Simulation summary

HfWRuC (P-6m2, No. 187), Re$_{\mathrm{W}}$, 1 in every 8 substituted; WC; mean density of states in a window of roughly ±0.4 eV centred on E$_F$: 0.548 states/eV per atom
CrFe$_5$Ni$_6$ (C2/m, No. 12); DFT-PBEsol (remark: doubtful); mean density of states in a window of roughly ±0.4 eV centred on E$_F$: 0.941 states/eV per atom; spin polarization P close to the Fermi level: -26.92 %; maximum spin magnetic moment on a single atom: 2.530 μB
NiAs-type AlAs (P63/mmc), Na substituting for Al, 6.25% Na; WC; mean density of states in a window of roughly ±0.4 eV centred on E$_F$: 0.338 states/eV per atom
Ta$_5$Ti$_2$C$_7$ (R-3m, No. 166), Sc$_{\mathrm{Ti}}$, 16.7% Sc doping; DFT-PBEsol; mean density of states in a window of roughly ±0.4 eV centred on E$_F$: 0.281 states/eV per atom
Sc2Ru3Sn (P-3m1); HISS; mean density of states in a window of roughly ±0.4 eV centred on E$_F$: 0.408 states/eV per atom
TiPt$_4$Pd$_3$Si$_8$ (Pm, No. 6); DFT (LDA); mean density of states in a window of roughly ±0.4 eV centred on E$_F$: 0.388 states/eV per atom
Y$_6$Al$_2$N (Fm-3m, No. 225); DFT-r2SCAN; mean density of states in a window of roughly ±0.4 eV centred on E$_F$: 0.752 states/eV per atom
Ti$_5$NbC$_3$ (C2/m, No. 12), Hf$_{\mathrm{Ti}}$ (site 2 of 4), 1 in every 20 substituted; DFT-PBEsol; mean density of states in a window of roughly ±0.4 eV centred on E$_F$: 0.623 states/eV per atom
Ta$_5$Si$_3$N (P6$_3$/mcm, No. 193), V$_{\mathrm{Si}}^{0}$, 36-atom supercell; GAM; mean density of states in a window of roughly ±0.4 eV centred on E$_F$: 0.417 states/eV per atom
Sc$_3$Rh$_7$P$_4$ (C2/m, No. 12), V$_{\mathrm{Rh}}^{0}$ (site 2 of 4), 28-atom supercell; GAM (remark: doubtful: the average over energy may be far from the value at the Fermi level itself, and can even change the other way); mean density of states in a window of roughly ±0.4 eV centred on E$_F$: 0.583 states/eV per atom
Pt$_7$Ni$_5$ (P2/m, No. 10), Ni$_{\mathrm{Pt}}^{0}$ (next to 7 Ni and 5 Pt), 24-atom supercell; DFT-r2SCAN; mean density of states in a window of roughly ±0.4 eV centred on E$_F$: 1.006 states/eV per atom; spin polarization P close to the Fermi level: -51.44 %; net spin magnetisation per cell: 14.27 μB; maximum spin magnetic moment on a single atom: 1.035 μB
UPdSb2 (P4/nmm), Pb substituting for Sb (4-fold site), 1 in 16; SOGGA11; mean density of states in a window of roughly ±0.4 eV centred on E$_F$: 1.750 states/eV per atom; spin polarization P close to the Fermi level: 2.38 %; net spin magnetisation per cell: 0.532 μB; maximum spin magnetic moment on a single atom: 1.740 μB
A15 Nb$_3$Pt (Pm-3n, No. 223), Gd$_{\mathrm{Nb}}$, 1 in every 24 substituted; DFT-PBEsol; mean density of states in a window of roughly ±0.4 eV centred on E$_F$: 1.028 states/eV per atom; spin polarization P close to the Fermi level: -0.55 %; net spin magnetisation per cell: 6.75 μB; maximum spin magnetic moment on a single atom: 6.873 μB
titanium monosulphide (P-6m2, No. 187), I$_{\mathrm{S}}$, 1 in every 27 substituted; DFT-r2SCAN; mean density of states in a window of roughly ±0.4 eV centred on E$_F$: 0.302 states/eV per atom
HfTi$_2$Si$_2$ (P4/mbm, No. 127), C$_{\mathrm{i}}^{0}$, 30-atom supercell; optB88-vdW; mean density of states in a window of roughly ±0.4 eV centred on E$_F$: 0.640 states/eV per atom
As$_{10}$Te$_3$ (R-3m, No. 166), As$_{\mathrm{i}}^{0}$, 52-atom supercell; rVV10; mean density of states in a window of roughly ±0.4 eV centred on E$_F$: 0.279 states/eV per atom
Zr$_2$Pt$_3$Se$_{10}$ (P-3m1, No. 164), V$_{\mathrm{Pt}}^{0}$ (site 2 of 2), 45-atom supercell; DFT-r2SCAN; mean density of states in a window of roughly ±0.4 eV centred on E$_F$: 0.183 states/eV per atom
Ag$_2$GaAl$_4$ (R-3m, No. 166), Pb$_{\mathrm{Ag}}$, 1 in every 8 substituted; DFT (LDA); mean density of states in a window of roughly ±0.4 eV centred on E$_F$: 0.329 states/eV per atom
Fe6Pt3PdNi2 (P4/mmm), Co substituting for Fe (site 1 of 3), 16.7% Co; DFT (LDA); mean density of states in a window of roughly ±0.4 eV centred on E$_F$: 0.954 states/eV per atom; spin polarization P close to the Fermi level: -45.73 %; net spin magnetisation per cell: 17.8 μB; maximum spin magnetic moment on a single atom: 2.726 μB
Sc$_4$Rh$_2$PdZn (R-3m, No. 166), Ta$_{\mathrm{Sc}}$ (next to 1 Pd, 4 Rh and 3 Zn), 1 in every 16 substituted; HISS; mean density of states in a window of roughly ±0.4 eV centred on E$_F$: 0.431 states/eV per atom
Pt$_4$Cu$_2$Al$_9$ (P-1, No. 2), Al$_{\mathrm{Cu}}^{0}$, 30-atom supercell; DFT-PBEsol; mean density of states in a window of roughly ±0.4 eV centred on E$_F$: 0.225 states/eV per atom
antiperovskite Ni$_3$ZnC; DFT-PBEsol; mean density of states in a window of roughly ±0.4 eV centred on E$_F$: 0.702 states/eV per atom
HfNbV$_2$O$_8$ (Cm, No. 8), Sc$_{\mathrm{V}}$ (6-fold site), 1 in every 6 substituted; DFT-r2SCAN; mean density of states in a window of roughly ±0.4 eV centred on E$_F$: 0.059 states/eV per atom; spin polarization P close to the Fermi level: 98.66 %; net spin magnetisation per cell: 7 μB; maximum spin magnetic moment on a single atom: 1.278 μB
Nb2CP (P63/mmc), neutral Nb vacancy, 32-atom cell; DFT-r2SCAN; mean density of states in a window of roughly ±0.4 eV centred on E$_F$: 0.273 states/eV per atom
tungsten digermanide (I4/mmm, No. 139); SCAN+rVV10; mean density of states in a window of roughly ±0.4 eV centred on E$_F$: 0.230 states/eV per atom
SrPtGa (P-6m2, No. 187), Cd$_{\mathrm{Ga}}$, 1 in every 8 substituted; DFT-HSE06; mean density of states in a window of roughly ±0.4 eV centred on E$_F$: 0.447 states/eV per atom
nickel sulphide (P4$_2$/mmc, No. 131); TASK; mean density of states in a window of roughly ±0.4 eV centred on E$_F$: 0.469 states/eV per atom
TiIrRhIn (I-4m2, No. 119), Nb$_{\mathrm{Ti}}$, 1 in every 8 substituted; DFT-HSE06; mean density of states in a window of roughly ±0.4 eV centred on E$_F$: 0.258 states/eV per atom
PtNi$_2$Cu$_3$Al$_6$ (Fmm2, No. 42); DFT-r2SCAN; mean density of states in a window of roughly ±0.4 eV centred on E$_F$: 0.230 states/eV per atom
Sc2InAlC (P4/mmm), Zn substituting for In, 12.5% Zn; BEEF-vdW; mean density of states in a window of roughly ±0.4 eV centred on E$_F$: 0.323 states/eV per atom
Pd5In6 (C2/m), neutral Pd vacancy (site 2 of 3), 33-atom cell; DFT-PBEsol; mean density of states in a window of roughly ±0.4 eV centred on E$_F$: 0.352 states/eV per atom
MgFe$_6$P$_4$ (P-6m2, No. 187), V$_{\mathrm{Fe}}^{0}$ (4-fold site), 33-atom supercell; SG4 (remark: doubtful: the average over energy may be far from the value at the Fermi level itself, and can even change the other way); mean density of states in a window of roughly ±0.4 eV centred on E$_F$: 0.999 states/eV per atom